Calculated properties

According to HSE06 ΔSCF on r2SCAN+rVV10 geometries, an F atom (bonded to Hf of the surface) of intact adsorbed ClF3 on fluorinated monoclinic HfO$_2$($\bar{1}$11) with a surface F density of 18.3 × 10¹⁴ cm⁻² (adsorbed at an areal density of 0.76/nm²) (remark: not checked against measurements; the surface is metastable, as it has a lower form; partly dissociated, with a bond stretched by over 18%; a bond of the surface opens) has a F 1s core-level shift relative to F bonded to Cl in gas-phase ClF$_3$ (heavy-atom neighbor at 1.71 Å) of -0.62 eV.
According to HSE06 ΔSCF on r2SCAN+rVV10 geometries, an F atom (bonded to Si of the surface; one of 2 alike) of reacted SF4 (split into F2S (on Si) and 2 × F (on Si)) on silicon (100) surface in the 2×1 reconstruction with one hydrogen atom bonded to each dimer atom (adsorbed at an areal density of 0.85/nm²) (remark: not checked against measurements; other products may be lower) has a F 1s CLS relative to gas-phase SF$_4$ (F bonded to S, averaged over 4 atoms) of -3.80 eV.
At the HSE06 ΔSCF on r2SCAN+rVV10 geometries level, an F atom (in C2F2; bonded to C; F-C 1.34 Å) of reacted hexafluorobutadiene (split into C2F3 (on N and Si), C2F2 (on N and Si) and F (on Si)) on bare β-Si3N4(0001) (coverage 0.67 per nm²) (remark: not checked against measurements; the surface is metastable, as it has a lower form; other products may be lower) shows a F 1s core-electron binding-energy shift relative to molecular C$_4$F$_6$ in the gas phase, F bound to C at 1.31 Å of -2.42 eV.
According to HSE06 ΔSCF on r2SCAN+rVV10 geometries, an F atom (bonded to Si; one of 2 alike) of intact adsorbed SiF4 on hydroxylated anatase TiO2(001), with 4.7 terminal OH per nm² (coverage 0.78 per nm²) (remark: not checked against measurements; the real surface's full reconstruction is left out) has a F 1s BE shift (reference: F attached to Si in SiF$_4$ vapor) of -2.41 eV.
According to HSE06 ΔSCF on r2SCAN+rVV10 geometries, an F atom (in F5W; bonded to W; accepting 2 H bonds from O; one of 4 alike) of the adsorbed product of the step O-H* + WF6 → O-WF5* + HF on amorphous Al$_2$O$_3$ surface with OH at an areal density of 7.2 nm⁻² (adsorbed at an areal density of 0.90/nm²) (remark: not checked against measurements; one small patch, and a learned potential made the glass; the surface is metastable, as it has a lower form; the product may have lower forms) has a F 1s BE shift (reference: F attached to W in WF$_6$ vapor) of -2.47 eV.
At the r2SCAN ΔSCF on r2SCAN+rVV10 geometries level, an F atom (in F5W; bonded to W, and to Si of the surface) of reacted WF6 (split into F5W (on Ge and Si) and F (on Si)) on Si$_{0.5}$Ge$_{0.5}$(100)-p(2×2) (clean, asymmetric-dimer model) (adsorbed at an areal density of 0.82/nm²) (remark: not checked against measurements; one random arrangement of the alloy; other products may be lower; less sure, as electrons probably drifted into a level that the hole pulls down) shows a F 1s BE shift (reference: F attached to W in WF$_6$ vapor) of -2.32 eV and an electronic relaxation part of the fluorine 1s XPS shift, referenced to F attached to W in WF$_6$ vapour of -2.07 eV.
At the PBEsol ΔSCF on r2SCAN+rVV10 geometries level, an F atom (bonded to C; F-C 1.34 Å; one of 3 alike) of intact adsorbed hexafluoroacetylacetone (enol) on clean (110) surface of molybdenum (adsorbed at an areal density of 0.89/nm²) (remark: not checked against measurements) shows a core-level F 1s binding-energy shift (relative to F bonded to C in gaseous Hhfac, F-C 1.35 Å, after adding the adsorbate-free surface's work function) of -2.03 eV.
At the HSE06 ΔSCF on r2SCAN geometries level, $\mathrm{F_{O}}$–$\mathrm{Zr_{La}}$ in hexagonal La$_2$O$_3$ (charge 0, on the O site with 6 La at 2.73 Å, atom: F with 5 La at 2.62 to 2.91 Å, 6 O at 2.95 to 3.20 Å and 1 Zr at 3.34 Å, part of the defect) (remark: such values missed their lab check, which had only other elements) shows a F 1s binding energy minus that of fluorine substituting for oxygen in charge state +1 of -0.46 eV.
At the RPBE ΔSCF on r2SCAN+rVV10 geometries level, an F atom (bonded to I, and to Cu of the surface; F-I 2.13 Å, F-surface Cu 2.12 Å; one of 2 alike) of intact adsorbed IF5 on bare Cu(111) (coverage 1.14 per nm²) (remark: not checked against measurements; partly dissociated, with a bond stretched by over 18%) shows a ΔE$_B$(F 1s) + Φ(adsorbate-free surface), relative to the average over 5 F bonded to I in gaseous IF$_5$ of -4.97 eV.
At the HSE06 ΔSCF on r2SCAN+rVV10 geometries level, an F atom (bonded to Al of the surface; the lower in binding energy of 2 such; one of 2 alike) of reacted hexafluorobutadiene (split into 3 × F (on Al) and C4F3 (on Al and N)) on AlN(10$\bar{1}$0) (clean surface) (adsorbed at an areal density of 1.08/nm²) (remark: not checked against measurements; other products may be lower) shows a core-level F 1s binding-energy shift (relative to F bonded to C in gaseous C4F6, a weighted mean over 6 such atoms) of -5.61 eV.
At the PBEsol ΔSCF on r2SCAN+rVV10 geometries level, an F atom (bonded to Cl) of intact adsorbed ClF3 on hydroxylated monoclinic ZrO$_2$($\bar{1}$11) surface (4.5 bridging OH/nm²) (adsorbed at an areal density of 0.75/nm²) (remark: not checked against measurements; at best metastable, as a reacted form is lower; less sure, as electrons probably drifted into a level that the hole pulls down) shows a F 1s core-level shift relative to F bonded to Cl in gas-phase ClF$_3$ (heavy-atom neighbor at 1.61 Å) of -5.91 eV.
According to HSE06 ΔSCF on r2SCAN geometries, $\mathrm{S_{C}}$–$\mathrm{F_{i}}$ in 4H-CSi (4H polytype, charge -1, on the C site with 4 Si at 1.88 to 1.90 Å, atom: F with 3 Si at 1.88 to 1.93 Å, 5 C at 2.29 to 2.35 Å and 1 S at 2.32 Å, part of the defect) (remark: such values missed their lab check, which had only other elements) has a F 1s binding energy minus that of fluorine substituting for carbon in charge state +1 of -2.67 eV.
At the RPBE ΔSCF on r2SCAN+rVV10 geometries level, an F atom (in F3Si; bonded to Si, and to Ta of the surface; one of 2 alike) of reacted SiF4 (split into F3Si (on Ta) and F (on Ta)) on clean (110) surface of tantalum (adsorbed at an areal density of 0.81/nm²) (remark: not checked against measurements; other products may be lower) shows a ΔBE(F 1s) vs. F bonded to Si in SiF$_4$(g) (adsorbate-free surface work function Φ added) of -3.91 eV.
According to r2SCAN ΔSCF on r2SCAN+rVV10 geometries, an F atom (bonded to Ti of the surface; accepting an H bond from N; one of 2 alike) of reacted SF6 (split into F4S (with no bond to the surface) and 2 × F (on Ti)) on TiN(111) with a complete NH monolayer at the would-be N positions (adsorbed at an areal density of 1.08/nm²) (remark: not checked against measurements; an idealized termination; other products may be lower) has a ΔBE(F 1s) vs. F bonded to S in SF$_6$(g) (adsorbate-free surface work function Φ added) of -8.39 eV, a F 1s BE shift, initial-state part (adsorbate-free surface WF added, reference: F bonded to S in gas-phase SF$_6$) of -5.13 eV and a F 1s BE shift due to final-state effects, referenced to F bound to S in SF$_6$ vapor (WF of the adsorbate-free surface added to the BE) of -3.26 eV.
At the r2SCAN ΔSCF on r2SCAN+rVV10 geometries level, an F atom (bonded to Mo; F-Mo 1.82 Å; one of 2 alike) of intact adsorbed MoF6 on GaN(10$\bar{1}$0) (clean surface) (adsorbed at an areal density of 1.01/nm²) (remark: not checked against measurements; less sure, as electrons probably drifted into a level that the hole pulls down) shows a F 1s BE shift (reference: F attached to Mo in MoF$_6$ vapor) of -3.19 eV and an electronic relaxation part of the fluorine 1s XPS shift, referenced to F attached to Mo in MoF$_6$ vapour of -2.07 eV.
According to r2SCAN ΔSCF on r2SCAN+rVV10 geometries, an F atom (bonded to In of the surface) of the adsorbed product of the step WF6 → WF5* + F* on InAs(110) (clean surface) (adsorbed at an areal density of 0.64/nm²) (remark: not checked against measurements; the product may have lower forms) has a F 1s BE shift (reference: F attached to W in WF$_6$ vapor) of -6.11 eV, an initial-state term of ΔE$_B$(F 1s) relative to F attached to W in WF$_6$ gas of -4.12 eV and an electronic relaxation part of the fluorine 1s XPS shift, referenced to F attached to W in WF$_6$ vapour of -1.99 eV.